DFT results

Compound & Symmetry & Functional & Result & experiment \\
\hline
BiFeO3 & Cc & r2SCAN+U & D$_{calc}$ 7.65 g/cc; energy relative to competing phases 7 meV per atom & BiFeO3 (R3c): density = 8.37 g/cm³ \\
NiSc4N4H & Immm & r²SCAN & D$_{calc}$ 4.66 g/cc; energy relative to competing phases 36 meV per atom; cohesive energy E$_c$ 5.94 eV/atom; electronic DOS g(E$_F$) 0.11 per eV per atom & - \\
NaMoO$_2$ & P6$_3$/mmc, No. 194 & r2SCAN+U & D$_{calc}$ 5.31 g/cc; energy relative to competing phases 12 meV per atom & - \\
Ba$_2$BiHgO$_6$ & R-3, No. 148 & r²SCAN & D$_{calc}$ 8.23 g/cc; cohesive energy E$_c$ 4.04 eV/atom; electronic DOS g(E$_F$) 0.229 per eV per atom & - \\
CaMgSe$_2$ & R-3m, No. 166 & r2SCAN+rVV10 & D$_{calc}$ 4.02 g/cc; energy relative to competing phases 20 meV per atom; cohesive energy E$_c$ 4.24 eV/atom & - \\
SiC & P-3m1, No. 164 & r²SCAN & D$_{calc}$ 3.12 g/cc; energy relative to competing phases 202 meV per atom; cohesive energy E$_c$ 6.24 eV/atom & SiC (α, P63mc): density = 3.2 g/cm³ (ceramic, sintered); SiC (β, F-43m): cohesive energy = 1227 kJ/mol (0 K, from formation enthalpies) \\
Zr$_4$Mo & C2/m, No. 12 & r²SCAN & D$_{calc}$ 7.15 g/cc; energy relative to competing phases 102 meV per atom; cohesive energy E$_c$ 5.62 eV/atom; electronic DOS g(E$_F$) 0.97 per eV per atom & - \\
Ti$_2$VMn$_5$Co$_4$Ge$_4$ & P-42m, No. 111 & r²SCAN & D$_{calc}$ 8.20 g/cc; energy relative to competing phases 171 meV per atom; cohesive energy E$_c$ 4.27 eV/atom; electronic DOS g(E$_F$) 0.26 per eV per atom & - \\
Be$_3$N$_2$ & Ia-3, No. 206 & r²SCAN & D$_{calc}$ 2.74 g/cc; energy relative to competing phases -1212 meV per atom; cohesive energy E$_c$ 5.41 eV/atom & density = 2.7 g/cm³ (298 K) \\
YPb$_3$ & Pm-3m, No. 221 & r²SCAN & D$_{calc}$ 10.28 g/cc; energy relative to competing phases 17 meV per atom; cohesive energy E$_c$ 3.51 eV/atom; electronic DOS g(E$_F$) 0.66 per eV per atom & - \\
AgP2 & P21/c & r2SCAN+rVV10 & D$_{calc}$ 5.04 g/cc; energy relative to competing phases -4 meV per atom; cohesive energy E$_c$ 3.46 eV/atom & density = 5.01 g/cm³ \\
α-CF4 & C2/c & rev-vdW-DF2 & D$_{calc}$ 2.15 g/cc; energy relative to competing phases -1079 meV per atom & - \\
HgCdTe$_2$ & Cmmm, No. 65 & r2SCAN+rVV10 & D$_{calc}$ 6.45 g/cc; energy relative to competing phases 62 meV per atom; cohesive energy E$_c$ 2.05 eV/atom & - \\
Eu$_2$Cu$_9$In$_8$ & R-3m, No. 166 & r²SCAN & D$_{calc}$ 8.67 g/cc; energy relative to competing phases 54 meV per atom; cohesive energy E$_c$ 3.26 eV/atom; electronic DOS g(E$_F$) 0.47 per eV per atom & - \\
Al$_7$B$_{18}$ & P6/mmm, No. 191 & r²SCAN & D$_{calc}$ 2.87 g/cc; energy relative to competing phases 52 meV per atom; cohesive energy E$_c$ 5.47 eV/atom; electronic DOS g(E$_F$) 0.15 per eV per atom & - \\
CaAl$_3$ & R-3m, No. 166 & r²SCAN & D$_{calc}$ 2.48 g/cc; energy relative to competing phases 8 meV per atom; cohesive energy E$_c$ 3.49 eV/atom; electronic DOS g(E$_F$) 0.42 per eV per atom & - \\
K$_5$(O$_2$)Br$_3$ & P4/mbm, No. 127 & r2SCAN+rVV10 & D$_{calc}$ 2.68 g/cc; energy relative to competing phases 21 meV per atom; cohesive energy E$_c$ 3.13 eV/atom & - \\
MgZnBr$_4$ & P2/m, No. 10 & r²SCAN & D$_{calc}$ 4.16 g/cc; energy relative to competing phases 37 meV per atom & - \\
InGaSe$_2$ & P-6m2, No. 187 & r2SCAN+rVV10 & D$_{calc}$ 5.27 g/cc; energy relative to competing phases 20 meV per atom; cohesive energy E$_c$ 3.42 eV/atom & - \\
Li$_4$InGa$_3$Te$_8$ & P-4, No. 81 & r2SCAN+rVV10 & D$_{calc}$ 4.70 g/cc; energy relative to competing phases 2 meV per atom; cohesive energy E$_c$ 3.11 eV/atom & - \\
ZrNb2Te6 & P-31m & r2SCAN+D4 & D$_{calc}$ 6.72 g/cc; energy relative to competing phases 47 meV per atom; electronic DOS g(E$_F$) 0.54 per eV per atom & - \\
Li$_2$O$_2$ & P-62m, No. 189 & r²SCAN & D$_{calc}$ 2.36 g/cc; energy relative to competing phases 14 meV per atom; cohesive energy E$_c$ 3.71 eV/atom & Li2O2 (P63/mmc): density = 2.3 g/cm³ \\
Mg$_2$MoB$_6$ & P6/mmm, No. 191 & r²SCAN & D$_{calc}$ 4.28 g/cc; cohesive energy E$_c$ 5.45 eV/atom; electronic DOS g(E$_F$) 0.134 per eV per atom & - \\
In6Se3S4 & R3 & r²SCAN & D$_{calc}$ 5.67 g/cc; energy relative to competing phases 108 meV per atom; cohesive energy E$_c$ 3.21 eV/atom; electronic DOS g(E$_F$) 0.31 per eV per atom & - \\